When cubic ScZrPt2 (space group Fm-3m) is calculated with r²SCAN, the volume is 18.2 Å3/atom. When monoclinic CsTi9C6O6 (space group C2/m) is calculated with r²SCAN, the shear modulus of elasticity is 50 GPa and the Young modulus is 129 GPa.